Calculated properties

[GGA-PBEsol] OH-terminated α-cristobalite SiO₂(101) with 4.9 single Si-OH groups per nm², band of the Hf-C stretch of CH3 bonded to Hf (mixed with the Hf-O stretch of O bonded to C and Hf; one mode per cell) at the reacting site after the step O-H* + Hf(MeCp)2Me(OMe) → O-Hf(MeCp)Me(OMe)* + MeCpH, cell area 1.6 nm² (remark: not checked against measurements; the product may have lower forms; rough, from few k-points): infrared intensity (per cell, summed over both in-plane directions) = 55 km/mol